Calculated properties

In2BP3(100) surface [I-4m2], 3.7 Å film; DFT-PBEsol; valence band maximum below the vacuum level 4.57 eV
Rb2ZrCl4Br2 [I4/m]; DFT-r2SCAN; formation energy from the elements -2.18 eV per atom
zincblende InN, Re at the In position, 1 in 16; DFT-r2SCAN (remark: doubtful: the moment doesn't fit the electron count, so bands are partly filled on this k-mesh); total spin magnetic moment of the cell 1.407 μ_B; maximum local spin moment 0.770 μ_B
Ba2SrMg [P4/mmm]; MS0; calculated energy gap 0.00 eV
Ca6MoO8 [I4/mmm], In at the Ca position, 1 in 12; DFT-r2SCAN (remark: doubtful: it includes the strain energy of another functional's geometry); substitution energy E_sub 4.26 eV
CaScS2 [R-3m], Mg at the Ca position, 1 in 7; DFT-r2SCAN; lattice constant a 3.786 Å; cell length c 19.00 Å; average nearest-neighbor distance at the 6-coordinate dopant site 2.667 Å; volumetric strain based on volume per atom -1.526 %
La6In2Al [P-62m]; HSE12s; N(E) within ~0.2 eV of E_F 1.097 states/eV per atom
CaCo2In9 [P6/mmm], Rh at the Co position, 1 in 6; DFT-HSE06; substitution energy E_sub -2.19 eV
Ba2SrReO6(010) surface [C2/m], 11.9 Å film; HSE03 (remark: doubtful: it includes the strain energy of another functional's geometry); surface energy σ 0.78 J m-2
Ca2Pd3, (110)-oriented film, about 9 Å thick, with La for the outermost Ca; DFT-PBEsol; work function Φ 3.39 eV
Ca2NCl(11-20) surface [P6_3/mmc], 9.0 Å film; r2SCAN+D3(BJ) (remark: doubtful: the result may owe much to the strain of another method's geometry); electron affinity 1.65 eV
Fe2RhPd [P4/mmm], Li at the Pd position, 1 in 8; HSE12; N(E) within ~0.4 eV of E_F 0.272 states/eV per atom; total spin magnetic moment of the cell 0.000 μ_B; maximum local spin moment 3.724 μ_B
CrIn2SbO8 [Cmmm], F at the O position (next to 1 Cr), 1 in 16; DFT-r2SCAN; lattice constant a 6.665 Å; cell length b 6.773 Å; cell length c 6.250 Å; average distance from the dopant site to its nearest neighbor 2.098 Å; volumetric strain based on volume per atom 0.871 %
ScInAl2N4 [P3m1], C at the N position (site 1 of 8), 1 in 32; DFT (LDA); calculated widest DOS gap near the Fermi level E_F 0.640 eV; calculated HOMO-LUMO energy gap ΔE_HL 0.000 eV
InGaAsSb(110) surface [P222_1], 13.0 Å film; DFT-r2SCAN; valence band maximum below the vacuum level 4.87 eV
Fe3Rh4Cu [P4/mmm], Mn at the Cu position, 1 in 4; N12; N(E) within ~0.4 eV of E_F 1.018 states/eV per atom; spin polarisation of the electronic states near the Fermi level -14.24 %; total spin magnetic moment of the cell 54.91 μ_B; maximum local spin moment 3.286 μ_B
Ti5Se4 [I4/m], Pb at the Ti position (7-fold site), 1 in 15; MS1 (remark: doubtful: it includes the strain energy of another functional's geometry); substitution energy E_sub 3.37 eV
Rb2NaMnF6 [I4/mmm], (100) surface, 8.8 Å film; PET-OMat-S (machine-learned potential); surface energy σ 0.36 J m-2
Mg3HfNi8 [Cm], neutral missing Ni atom (site 2 of 4), 36-atom cell, from the pure elements; PET-OMat-S (machine-learned potential); ΔE_f 1.50 eV
PdSO4 [C2/c], P substituting for O (site 2 of 2), 1 in 32; DD-RSH-CAM; calculated widest DOS gap near the Fermi level E_F 3.797 eV; calculated HOMO-LUMO energy gap ΔE_HL 3.797 eV; total spin magnetic moment of the cell 1 μ_B; maximum local spin moment 0.394 μ_B
hexagonal diamond Si, substitutional Mn, 1 in 72; vdW-DF-C09 (remark: doubtful: it includes the strain energy of another functional's geometry); substitution energy E_sub 2.43 eV
NbPtAu [Cmcm]; DFT-PBEsol; frequency of the lowest Γ-point optical mode (negative values denote imaginary frequencies) 59.06 1/cm
Sr3GeO5 [P-43m], neutral interstitial O, 36-atom cell, from the pure elements; PBEsol+D3(BJ) (remark: doubtful: it includes the strain energy of another functional's geometry); ΔE_f -0.49 eV
Cs2VBr6 [Fm-3m], Sb at the vanadium position, 1 in 4; DFT-r2SCAN; lattice constant a 10.83 Å; average nearest-neighbor distance at the 6-coordinate dopant site 2.586 Å; volumetric strain based on volume per atom 2.498 %
Au3SbBi2, (100)-oriented film, about 14 Å thick ({11-20} on the underlying hexagonal axes), with As for the outermost Bi; HISS (remark: doubtful: this k-mesh is coarse for a metal); work function Φ 5.06 eV
FeCoPt [Imm2]; SevenNet-0 (machine-learned potential); polycrystalline shear modulus in the Voigt-Reuss-Hill approximation 46.59 GPa; Young's modulus (Voigt–Reuss–Hill average) 128.1 GPa; ν (Hill average) 0.375; v_L (polycrystal) 4.183 km/s; transverse wave speed c_T in a polycrystalline solid 1.871 km/s; elastic Debye temperature θ_D 268.1 K
Ta2GaC MAX phase [P63/mmc], Bi substituting for Ta, 1 in 16; optB88-vdW (remark: doubtful: it includes the strain energy of another functional's geometry); substitution energy E_sub 5.07 eV
AuTlBr4 [C2/m]; HISS+SOC; calculated lowest direct band-gap energy E_dir 2.056 eV
Zr2CuAuIn2 [P-4m2]; r2SCANh; calculated energy gap 0.18 eV
Y2NiAl8 [P4/mmm], neutral Al-on-Y antisite, 33-atom cell, from the pure elements; optB88-vdW (remark: doubtful: it includes the strain energy of another functional's geometry); ΔE_f 2.55 eV
Ti3Ta3Si4 [C2], neutral antisite Ti on the Ta sublattice (6-fold site), 30-atom cell, from the pure elements; DFT-r2SCAN; ΔE_f -0.26 eV
Ta4CoIr5Al6 [I-42m]; DFT-PBEsol; calculated energy gap 0.00 eV